First-principles data

Within HSE06 hybrid DFT, the In_Hf–H_i complex in monoclinic HfO2 (P21/c, No. 14) (charge +1, spin 1/2, about C1 symmetry, nucleus: In with 6 O at 2.07 to 2.33 Å, part of the defect, 2.51 Å from the atom with the most spin) is found to have a quadrupole coupling eQVzz/h of ¹¹⁵In of 143 MHz, a field-gradient asymmetry η of 0.64, a net spin on the atom (in its Voronoi cell) of 0.001 electrons, a net s spin on the atom (in its PAW sphere) of -0.005 electrons, a net p spin on the atom (in its PAW sphere) of -0.003 electrons and a net d spin on the atom (in its PAW sphere) of 0.005 electrons.

Within ωB97M-V/SMD//B3LYP-D4, the aqueous cleavage of the Si-H bond of Si(SiH3)3-H (a cluster model of silicon) by HF (2 further explicit waters, etchant at 1 mol/L, associative path) (remark: this method missed its lab check; in ωB97M-V/SMD it lies below a neighboring minimum, so is no barrier from that side) is found to have a Gibbs energy of the first transition state relative to the separated reactants (Si-F forms and 2 H transfers, 25 °C) of 113.2 kJ/mol.

the aqueous conversion of [Sr(C2HO4)(H2O)6]⁺ (dodecahedral, singlet, ligand bound by 2 carboxyl O, protonated at carboxyl O) to [Sr(C2HO4)(H2O)7]⁺ (dodecahedral, singlet, ligand bound by 1 carboxyl O, protonated at carboxyl O) (balanced by liquid water; ligand, in any protonation state: oxalate) was studied in PBE0-D3(BJ)/SMD//B3LYP-D4 with no outer waters (remark: not checked against measurements), where its standard Gibbs energy change at 25 °C equals 15.2 kJ/mol.

Within DD-PBE0 on r²SCAN geometries, interstitial Co in amorphous La2Hf2O7 (q = -1, E_F = E_g/2 above the VBM, average of the lowest-energy sites of all cells) (remark: not checked against measurements; a learned potential made the glass; an electronic state is unsure) is found to have a solution energy (against a free Co atom) of 0.56 eV.

Within LC-ωPBE-D3(BJ)/SMD//B3LYP-D4, In–O bond cleavage in In(OH)2(H2O)-OIn(OH)2(H2O) (a cluster model of In2O3) by H2PO4⁻ in aqueous solution (3 additional explicit H₂O, etchant at 1 mol L⁻¹, path starting with binding of the new group at the metal center) (remark: this method missed its lab check; the change with temperature is unreliable; the metal has fewer neighbors than in many solids, so may react far more easily than its film; the metal may hold too few waters; ωB97M-V's barriers on metals are below measured ones; forms with a further bridge, which can be much lower, were left out) is found to have a log10 of the Eyring rate per bond in s⁻¹ (80 °C, 1 mol/L of etchant) of 6.3.

Al(CH3CH(CH2)CH3)2(Me-amd) adsorbed on Al-terminated NiAl(100) (Me-amd: N,N'-dimethylacetamidinate) was studied in rev-vdW-DF2 (remark: some starts fell apart, so it may be short-lived), where its zero-point energy change on adsorption equals 0.01 eV, its net Bader charge on the adsorbate equals -2.02 e, its work function change on adsorption (one adsorbate per 1.49 nm²) equals -0.48 eV and its highest harmonic wavenumber of the adsorbate equals 3063 cm-1.

Within G0W0@ωB97X-D3(BJ)//ωB97X-D3(BJ), gaseous SiF(NH3) (name: amminefluorosilicon) (remark: not checked against measurements) is found to have a binding energy of occupied level 1 (counted from the highest, with levels of like energy grouped) of 6.1 eV, a binding energy of occupied level 2 (counted from the highest, with levels of like energy grouped) of 9.3 eV, a binding energy of occupied level 3 (counted from the highest, with levels of like energy grouped) of 10.2 eV, a binding energy of occupied level 4 (counted from the highest, with levels of like energy grouped) of 13.9 eV, a binding energy of occupied level 5 (counted from the highest, with levels of like energy grouped) of 14.2 eV and a binding energy of occupied level 6 (counted from the highest, with levels of like energy grouped) of 14.7 eV.

Within r2SCAN meta-GGA, polar Pca2₁ ZrO2 with cation-site fractions of 6.25% Ca and 12.5% Ta (at zero stress, one Zr26Ta4Ca2O64 SQS realization, spatially uniform switching, roles of polar and spacer layers exchanged) (remark: not checked against measurements) is found to have an energy of the reversed state relative to the start, with the dopants left in place of 4.7 meV per formula unit and a spontaneous polarization (half the charge switched along c) of 49.5 μC/cm².

An O atom (bonded to 1 Ga and 3 Zn; to 1 Ga and 2 Zn without the defect; 3.26 Å from the defect) at an O vacancy holding two H (charge +2; as one H on metal and a hydroxyl; the missing O was bonded to 4 Zn; nearest metals Zn at 1.8 Å, Zn at 2.1 Å, Zn at 2.7 Å, Zn at 2.9 Å and Ga at 3.5 Å) in amorphous In-Ga-Zn oxide (In:Ga:Zn = 1:3:6) was studied in LAK on r²SCAN geometries (remark: such values missed their lab check; a learned potential made the glass), where its quadrupole coupling C_Q of ¹⁷O equals 2.53 MHz.

Ge–Si bond oxidation in GeH(GeH3)(SiH3)-SiH3 (SiGe cluster model) by aqueous H2O2 (3 further explicit waters, etchant at 1 mol/L, a second alternative to the lowest path found, one-step oxidation) was studied in LC-ωPBE-D3(BJ)/SMD//B3LYP-D4 (remark: this method missed its lab check; ωB97M-V's barriers for Ge and SiGe are far above those from measured etch rates), where its Gibbs energy barrier at 25 °C (largest rise from the reactants or any minimum reached first) equals 159.7 kJ/mol.

the reaction H2* → 2 H* on Rh(211) precovered with 5.6 Cl per nm² (1.07 nm² cell) was studied in optB88-vdW//rev-vdW-DF2 (remark: not checked against measurements), where its reaction energy (each species adsorbed separately) equals -0.45 eV.

the gas-phase addition Mo((CH3)3CN)2Cl2 + SiH2Cl2 → Mo(SiH2ClNC(CH3)3)((CH3)3CN)Cl3 was studied in PBE0-D3(BJ)//ωB97X-D3(BJ) (remark: not checked against measurements; part of the path wasn't followed, so the barrier may be higher), where its activation enthalpy at 298 K (from separated reactants, singlet path) equals 54.9 kJ/mol.

Within HSE06 + one-dimensional multiphonon theory, the B_C–V_Si complex in 4H-CSi (Si at the h site, C at the k site, total moment 1 μB for q = +2 and 0 μB for q = +1, metastable geometry for q = +1) (remark: it has rearranged away from the named sites; a lower state was found; one charge is never the lowest (negative U); the same atoms are lower as another defect; other routes probably dominate; such values missed their lab check badly, and real capture can be far faster) is found to have a direct multiphonon capture cross-section at 150 K (hole capture at charge +1) of 1.3e-24 cm², a direct multiphonon capture cross-section at 450 K (hole capture at charge +1) of 4.4e-23 cm², a direct multiphonon capture coefficient at 300 K (hole capture at charge +1) of 9.8e-17 cm³/s and an activation energy of the capture cross-section near 300 K (hole capture at charge +1) of 0.08 eV.

the reaction Al(CH3CH(CH2)CH3)3* → Al(CH3CH(CH2)CH3)2* + CH3CH(CH2)CH3* on Al-terminated RuAl(100) precovered with 1.9 acac per nm² (1.61 nm² cell, acac: acetylacetonate) was studied in RPBE//rev-vdW-DF2 (remark: the barrier may be too high, as the path starts above the reactants' lowest state; the clean surface was searched harder than the layer; only an estimate, as no saddle converged; it binds differently on the clean surface), where its energy of the transition state less that on the clean surface, both relative to the gas equals 2.05 eV.

arsenic atom replacing selenium in a free-standing 1T-HfSe2 monolayer was studied in dielectric-dependent range-separated hybrid r²SCAN (remark: depends on the cell's size; a charge is only barely stable; such values missed their lab check), where its transition level above valence band (+2/+1) equals 0.02 eV, its transition level below conduction band (+2/+1) equals 2.03 eV and its transition level relative to the vacuum level (+2/+1) equals -6.47 eV.

Within PBEsol ΔSCF on r²SCAN+rVV10 geometries, an N atom (in C10H24N3W; bonded to C and W; accepting an H bond from O; one of 2 alike) of the adsorbed product of the step O-H* + W(NtBu)2(NMe2)2 → O-W(NtBu)2(NMe2)* + HNMe2 on hydroxyl-covered (0001) face of alpha-Al2O3 bearing 15.3 bridged OH groups per square nanometre (θ = 0.73 nm⁻²) (remark: its lab check passed, but had no case like this; the product may have lower forms) is found to have a core-level N 1s binding energy (from the vacuum level of the adsorbate-free surface, calibrated to one measured line) of 400.67 eV.

An O atom (bonded to 2 Ga and 1 Zn at 1.83 to 1.97 Å) in Ga-Zn-O in the amorphous phase (Ga:Zn at. ratio 2:1) (defect-free, melt-quenched sample 5) was studied in r2SCAN meta-GGA (remark: such values missed their lab check; a learned potential made the glass), where its quadrupole coupling C_Q of ¹⁷O equals 5.10 MHz and its field-gradient asymmetry η equals 0.29.

Within ωB97M-V/SMD//B3LYP-D4, the aqueous cleavage of the Ga-O bond of Ga(OH)2(H2O)-OZn(OH)(H2O)2 (a cluster model of an oxide of In, Ga, Zn or Sn, such as IGZO or ITO) by oxalic acid (pathway other than the lowest located, new ligand first coordinates at the metal center, 3 additional waters treated explicitly, 1 molar etchant) (remark: this method missed its lab check; rough, as a constrained structure stands in for a saddle; the metal has fewer neighbors than in many solids, so may react far more easily than its film; the metal may hold too few waters; ωB97M-V's barriers on metals are below measured ones; forms with a further bridge, which can be much lower, were left out) is found to have a Gibbs energy barrier at 25 °C (largest rise from the reactants or any minimum reached first) of 66.3 kJ/mol.

The band of the antisymmetric stretch of H bonded to B and Ge (one mode per cell) at the reacting site after the step B2H6(g) → BH3* + BH3(g) (at two bonded surface atoms (bare Ge and bare Ge)) on otherwise H-saturated Si(110) surface (A_cell = 1.3 nm²) was studied in GGA-PBEsol (remark: not checked against measurements; the product may have lower forms), where its infrared intensity (per cell, field normal to the surface) equals 11 km/mol.

Within harmonic transition-state theory on RPBE//rev-vdW-DF2, the surface reaction SiH2I2* → SiH2I* + I* on silicon-terminated TaSi2(10-12) precovered with 3.9 N(CH3)2/nm² (lateral cell area: 1.53 nm²) (remark: the layer rearranges into a higher form than its reference, and a lower one may exist; any barrier to entering the layer is left out; only an estimate, as no saddle converged) is found to have a log10 of the reaction probability per collision from the gas (300 °C, if the layer doesn't block it) of -27.7.

Within PBE0-D3(BJ) on r²SCAN+rVV10 geometries, the reaction La-O + NH3 → La-NH2 + H-O of one molecule with one La-O bond in amorphous-phase La2O3 (one typical site: 2.34 Å bond, attacked La with 7 O neighbors, leaving O with 4 La neighbors, angles to the bond 96°, 102° and 102°) (remark: a learned potential made the glass; the attacked bond doesn't fully break) is found to have a calculated gap of the cell at Γ (in the product) of 5.62 eV.

the reaction CF3CHCHC(CF3)O* → CF3CCHC(CF3)O* + H* on Al/Cu-terminated θ-CuAl2(101) was studied in harmonic transition-state theory on RPBE//rev-vdW-DF2 (remark: the surface itself rearranges), where its log10 of the forward rate constant in s⁻¹ (200 °C) equals -1.6, its log10 of the forward rate constant in s⁻¹ (300 °C) equals 1.0 and its log10 of the forward rate constant in s⁻¹ (400 °C) equals 2.9.

ZrO2 (polar orthorhombic Pca2₁) doped with Sr on 6.25% of the cation sublattice and charge-balanced by vacancies on 3.12% of O sites (film orientation (111), biaxial strain 0%, one Zr30Sr2O62 SQS, switching path: uniform, via Pbcm, oxygen through the cation planes) was studied in GGA-PBEsol (remark: not checked against measurements), where its switching barrier equals 122.0 meV per formula unit, its energy of the reversed state relative to the start, with the dopants left in place equals 0.1 meV per formula unit and its spontaneous polarization (half the charge switched along c) equals 62.5 μC/cm².

A Ga atom (bonded to 4 O; 3.80 Å from the defect) at an O vacancy holding one H (charge -1; as H on metal; the missing O was bonded to 2 Ga and 1 Zn; nearest metals Ga at 1.5 Å, Ga at 1.6 Å, Zn at 2.0 Å, Ga at 3.5 Å and Zn at 3.5 Å) in amorphous 1:3:2 indium-gallium-zinc oxide was studied in r2SCAN meta-GGA (remark: not checked against measurements; a learned potential made the glass; metals trap two of the electrons, and in HSE06 such forms are almost never as stable as charge +1; without the cell's charged background, about 0.2 eV higher per unit of positive charge; with the core hole its sign may differ), where its initial-state Ga 1s binding-energy shift (relative to its element's mean in the defect-free film) equals -0.18 eV and its initial-state Ga 1s binding-energy shift (relative to the same atom without the defect) equals -0.26 eV.